We ran r2SCAN on tetragonal Pt2NiAl [I4/mmm] and found that its EFG Vzz (Ni) is -8.56 ×10²¹ V/m², its ηQ(Ni) is 0.11, its magnitude of the Ni quadrupole coupling constant is 33.5 MHz, its highest nuclear quadrupole resonance frequency of nickel is 16.8 MHz, its EFG Vzz (Al) is 0.66 ×10²¹ V/m² and its ηQ(Al) is 0.87.
When rhombohedral BaCu3S3 [R-3] is calculated with r2SCAN, the EFG Vzz (Ba) is -12.2 ×10²¹ V/m², the ηQ(Ba) is 0.00, the magnitude of the Ba quadrupole coupling constant is 69.8 MHz, the highest nuclear quadrupole resonance frequency of barium is 34.9 MHz, the EFG Vzz (Cu) is 1.38 ×10²¹ V/m² and the ηQ(Cu) is 0.20.
When tetragonal Ca4ZnIn3 [P4/mmm] is calculated with r2SCAN, the EFG Vzz (Zn) is 1.67 ×10²¹ V/m², the ηQ(Zn) is 0.00, the magnitude of the Zn quadrupole coupling constant is 4.91 MHz and the highest nuclear quadrupole resonance frequency of zinc is 1.47 MHz.
When ferroelectric LiTaO3 [R3c] is calculated with r2SCAN, the EFG Vzz (Li) is 0.084 ×10²¹ V/m², the ηQ(Li) is 0.00, the magnitude of the Li quadrupole coupling constant is 0.081 MHz, the highest nuclear quadrupole resonance frequency of lithium is 0.041 MHz, the EFG Vzz (Ta) is 4.15 ×10²¹ V/m² and the ηQ(Ta) is 0.00.